Calculated properties

perovskite SrHfO3:Si (1 Si_Hf per 8 f.u.), stress-free, space group R-3, pseudocubic axes a ≤ b ≤ c, single domain at 0 K and fixed strain by LDA (remark: the same calculation in r2SCAN+rVV10 missed its lab check) -> minimum principal static relative permittivity 28.5, middle eigenvalue of the static dielectric tensor 28.5, largest principal component of the total (electronic + ionic) static dielectric tensor 51.8
bare (110) face of RuAl, S atom (in OS; bonded to O, and to 2 Ru of the surface) of reacted SOCl2 (split into OS (on Al and Ru) and 2 × Cl (on Al and Ru)), coverage 1.00 per nm² by PBEsol ΔSCF on r²SCAN+rVV10 geometries (remark: not checked against measurements; other products may be lower) -> S 2p3/2 XPS chemical shift with respect to S bound to O and 2 Cl in gas-phase SOCl2, aligned to the vacuum level by adding the adsorbate-free surface's work function -6.25 eV
single gas-phase pair of neutral He and Si atoms, lowest electronic state found, spin-unrestricted by scalar-relativistic r²SCAN -> spin-squared expectation value ⟨S²⟩ at 1.2 Å 2.03, spin-squared expectation value ⟨S²⟩ at 1.3 Å 2.03, spin-squared expectation value ⟨S²⟩ at 1.4 Å 2.03, spin-squared expectation value ⟨S²⟩ at 1.5 Å 2.03, spin-squared expectation value ⟨S²⟩ at 1.6 Å 2.03, spin-squared expectation value ⟨S²⟩ at 1.8 Å 2.02
interstitial N at the coincidence interface of Al3Sc(111) with N-terminated TiN(111), most stable site, one solute atom per 0.87 nm², matched at 1:4 surface cells, rotated by 0°, TiN strained by -3.4% and -3.4% by r2SCAN (remark: an idealized interface, with no sites tried inside the TiN) -> r_min(N–Al) measured from the solute 1.80 angstrom, r_min(N–Sc) measured from the solute 2.05 angstrom, net atomic charge of the N solute (Bader) -2.35 e, Voronoi volume VV of solute N 10.3 Å3
(010) 180° domain wall in orthorhombic Pca21 HfO2, with the tetragonal pattern reversed and the polar layers in register, which is locally Pbca, strained across the polar axis by -3% along a and 0% along b by r²SCAN+rVV10 -> mean Hf bond length inside a domain 2.129 angstrom, ⟨d(Hf)⟩ at the DW 2.127 angstrom, Hf mean bond length (moving domain wall, transition state) 2.117 angstrom
amorphous oxide with a metal composition of In:Ga:Zn = 2:1:1, O atom (bonded to 3 In and 1 Ga; 2.81 Å from the defect) at an O vacancy holding one H (charge -1; as H on metal; the missing O was bonded to 2 In and 2 Zn; nearest metals Zn at 1.5 Å, In at 2.1 Å, In at 2.2 Å, Zn at 2.4 Å and In at 3.4 Å) by HSE06 on r²SCAN geometries (remark: such values missed their lab check; a learned potential made the glass; it may ionize in a larger cell; metals trap two of the electrons, and in HSE06 such forms are almost never as stable as charge +1) -> C_Q(¹⁷O) -3.80 MHz
α-Al2O3, magnesium replacing aluminum next to an oxygen vacancy (Mg_Al–V_O), charge 0, spin 1/2, about C1 symmetry, nucleus: Al with 5 O at 1.80 to 1.96 Å, 2.91 Å from the atom with the most spin by r²SCAN on HSE06 geometries (remark: the isotropic part lacks core polarization) -> ²⁷Al isotropic hyperfine coupling constant 54.7 MHz, axial part b of the aluminum-27 hyperfine interaction (A∥ = A_iso + 2b) 7.98 MHz
amorphous InGaZnO4, Zn atom (bonded to 4 O; 2.67 Å from the defect) at an O vacancy (charge +2; the missing O was bonded to 2 In and 1 Zn; nearest metals Zn at 2.0 Å, In at 2.1 Å, In at 2.3 Å, Zn at 2.7 Å and Zn at 3.1 Å) by r2SCAN (remark: such values missed their lab check; a learned potential made the glass) -> ⁶⁷Zn C_Q 21.3 MHz, asymmetry parameter of the nuclear quadrupole interaction 0.63
amorphous Si3N4 with 4.3×10¹⁴ cm⁻² NH2 and 4.3×10¹⁴ cm⁻² NH, reaction [C2H3O2]* + Mo(C6H6)2 → [C2H3O2]Mo(C6H6)* + C6H6 at a full inhibitor layer of acetic acid (bound by AcOH + NH2* → C2H3O2* + NH3; 4.3 per nm²), less one molecule per cell,, 1.16 nm² cell, gas at 10 Pa by transition-state theory on rev-vdW-DF2//r²SCAN+rVV10 (remark: not checked against measurements; a structure isn't fully relaxed; from a constrained structure, not a true saddle; its edge-sharing tetrahedra may be unusually reactive; one patch of a glass that a learned potential made; the separated products may be too high; the slab has a lower form; the true top may be higher; with estimated vibrations) -> log10 of the net rate per site in s⁻¹ at 150 °C, for this reaction in the absence of competing ones -1.0, log10 of the net rate per site in s⁻¹ at 250 °C, for this reaction in the absence of competing ones -0.9, log10 of the net rate per site in s⁻¹ at 350 °C, for this reaction in the absence of competing ones -0.8
ZrO2 in P42/nmc, tetragonal structure, in shear on (011) along [100], other stresses relaxed by PBEsol (remark: the same calculation in r2SCAN missed its lab check) -> ideal shear strength (first maximum of the true stress) 1.85 GPa
amorphous InGaO_x (In/Ga = 2/1), Ga atom (with a share of the trapped electrons; neighbours O at 1.88, 1.95 and 1.98 Å; nearest metal In at 2.60 Å; 2.37 Å from the defect) at interstitial H (charge -1; as a hydroxyl; nearest metals Ga at 2.4 Å, In at 2.7 Å, In at 2.8 Å, In at 2.8 Å and In at 3.2 Å) by LAK on r²SCAN geometries (remark: such values missed their lab check; a learned potential made the glass; it may ionize in a larger cell; metals trap two of the electrons, and in HSE06 such forms are almost never as stable as charge +1) -> ⁷¹Ga QCC (C_Q) -21.0 MHz, asymmetry parameter of the nuclear quadrupole interaction 0.43
amorphous-phase Ga2O3, O atom (bonded to 3 Ga; 2.81 Å from the defect) (the higher in coupling of 2 such) at interstitial H (charge -1; as H on metal; nearest metals Ga at 1.6 Å, Ga at 2.2 Å, Ga at 2.5 Å, Ga at 2.6 Å and Ga at 3.2 Å) by HSE06 on r²SCAN geometries (remark: such values missed their lab check; a learned potential made the glass; usually not the lowest form at this charge; includes a lasting rearrangement of the glass) -> C_Q(¹⁷O) 6.28 MHz
amorphous oxide with a metal composition of In:Ga:Zn = 4:1:1, Ga atom (with a share of the trapped electrons; neighbours O at 1.94, 1.97, 2.01 and 2.02 Å; nearest metal In at 2.77 Å; 4.69 Å from the defect) at interstitial H (charge -1; as a hydroxyl; nearest metals In at 2.6 Å, In at 2.6 Å, Zn at 2.7 Å, In at 2.8 Å and In at 2.8 Å) by r2SCAN (remark: not checked against measurements; a learned potential made the glass; metals trap two of the electrons, and in HSE06 such forms are almost never as stable as charge +1; without the cell's charged background, about 0.2 eV higher per unit of positive charge; with the core hole its sign may differ) -> initial-state contribution to the Ga 1s binding energy shift from the average over Ga atoms in the defect-free film 0.52 eV, defect-induced initial-state shift in the Ga 1s binding energy of the same atom 0.33 eV
gaseous FeF2(CO)4, name: tetracarbonyldifluoroiron by r²SCAN-D4//ωB97X-D3(BJ) (remark: a ground state's spin is unsure) -> quintet-state electronic energy relative to the singlet state 1.30 eV
clean (110) facet of W, HfCl4 adsorbed on a full inhibitor layer of 1,3-diisopropylimidazol-2-ylidene (bound by IiPr → C9H15N2* + ½ H2; 1.3 per nm²), less one molecule per cell,, 1.48 nm² cell by optB88-vdW//r²SCAN+rVV10 (remark: not checked against measurements) -> molecular adsorption energy (negative if bound) -2.94 eV
AlN:Yb (25 cat%), layered hexagonal structure with the layers fixed flat, stress-free, one quasi-random Al36Yb12N48 cell by HSE06 on r²SCAN+rVV10 geometries (remark: not checked against measurements) -> relative energy (wurtzite phase = 0) 205.2 meV per formula unit